Computed values

formula & space group & method & E_f [eV/atom] \\
\hline
Nb5C2N3 & C2/m & PBEsol & -1.01 \\